Calculated properties

crystal & symmetry & case & functional & theoretical band gap [eV] \\
\hline
In4GaAl3As8 & P-4m2 & on the lattice of In4GaAl3Sb8 & M08-HX & 1.68 \\